Calculated properties

Crystal & Symmetry & Method & Result \\
\hline
RbKAuI & R3m & r2SCAN+rVV10 & electron mass (in the ab plane) 0.45 m_e; electron mass (along c) 1.2 m_e \\
Tl2UI4Br2 & C2/m, No. 12 & r2SCAN+U & electron mass (at 15° from a) 4.0 m_e; electron mass (along b) 10 m_e; electron mass (at 15° from the normal to the ab plane) 17 m_e \\
NdH2I & R-3m, No. 166 & r2SCAN+rVV10 & electron mass (in the ab plane) 0.81 m_e; electron mass (along c) 1.3 m_e \\
HgPtTeO6 & P-31c, No. 163 & DFT-r2SCAN & electron mass (in the ab plane) 0.33 m_e; electron mass (along c) 0.29 m_e \\
BiMnSe2Br & C2/m & r2SCAN+rVV10 & electron mass (along b) 0.20 m_e; electron mass (at 14° from the normal to the ab plane) 0.58 m_e; electron mass (at 14° from a) 1.2 m_e \\
C16H17NO4S2 & P-1 & r2SCAN+rVV10 & electron mass (at 2° from a) 0.94 m_e; electron mass (at 15° from b) 5.1 m_e; electron mass (at 2° from the normal to the ab plane) 38 m_e \\
BePuO4(OH) & C2/c, No. 15 & DFT-r2SCAN & electron mass (along a) 4.9 m_e; electron mass (along b) 6.2 m_e \\
InI2Br & P1 & r2SCAN+rVV10 & electron mass (at 18° from a) 0.76 m_e; electron mass (at 16° from [01−1]) 1.4 m_e; electron mass (at 9° from [111]) 2.2 m_e \\